Calculated properties

Crystal & Space group & Case & experimental value & Theory & Remark & Result \\
\hline
Co4Sb3AsS4 & R3 & - & - & PET-OMat-S+D3(BJ) (machine-learned potential) & - & mean atomic volume 15.5 Å^3/atom \\
In2MnFeO6 & P-6m2 & neutral O monovacancy (next to 3 Mn), 30-atom cell & - & DFT-PBE & doubtful & DOS within ~0.4 eV of EF 0.256 states/eV per atom \\
NaLaO2 (sodium lanthanum oxide) & - & film with its surfaces parallel to the (110) planes, about 8 Å thick & - & DFT-r2SCAN & - & electron affinity (EA) 1.29 eV \\
Ge2SiC & P3m1 & (11-20) surface, 3.5 Å film & - & DFT-PBEsol & - & mean NN distance 2.019 Å; extent of the slab's atomic coordinates along the surface normal 2.881 Å; shortest interatomic distance 1.762 Å \\
Si2CGe & R3m & (11-20) surface, 10.0 Å film & - & vdW-DF-cx & - & computed energy gap 0.00 eV \\
InN (indium(III) nitride) & - & (11-20) surface, 5.3 Å film & InN (P63mc): electron affinity 5.7 eV & PBE+D4 & - & electron affinity (EA) 4.76 eV \\
CoCu2 & I4/mmm & - & - & DFT-PBE & - & net spin moment 0.54 Bohr magnetons per atom \\
ordered BiSbSe0.5Te2.5 & - & As-for-Te substitution (next to 1 Bi and 2 Sb) in a sheet, 10% As & - & SCAN & - & work function 5.29 eV \\
W2GeSi3 & Cmmm & - & - & PW91 & - & DOS within ~0.4 eV of EF 0.163 states/eV per atom \\
HfN (hafnium mononitride) & P63/mmc & under -3% of biaxial strain in the (0001) plane & - & DFT-PBE & - & unit-cell edge length a 3.056 Å; length of lattice vector c 5.535 Å \\
Sn2Si4C3Ge3 & P3m1 & - & - & PET-OMAD-S (machine-learned potential) & - & stiffness matrix element C44 43.02 GPa; Voigt-Reuss-Hill Poisson ratio ν_VRH 0.277; empirical Vickers hardness estimate 8.042 GPa \\
AuAl & - & (001) film, about 12 Å thick, with Ge for the outermost Al & - & DFT-PBEsol & - & DOS within ~0.2 eV of EF 0.315 states/eV per atom \\
Nb2W2Mo & Cm & - & - & PET-OMat-S (machine-learned potential) & - & Hill shear modulus 78.38 GPa; isotropic Young's modulus in the Voigt–Reuss–Hill (VRH) scheme 211.4 GPa; Voigt-Reuss-Hill Poisson ratio ν_VRH 0.349 \\
ScBiSb2Te6 & Pm & - & - & DFT (LDA) & - & computed minimum direct band gap 0.547 eV \\
PbCdSeTe & R3m & neutral Pb vacancy, under -0.5% of biaxial strain in the (0001) plane, 28-atom cell, from the pure elements & - & DFT-PBE & - & defect formation enthalpy ΔHf 1.61 eV \\
TiTaC2 & P4/mmm & Zr-for-Ta substitution, 1 in 8 & - & DFT-r2SCAN & - & substitution energy E_sub -0.15 eV \\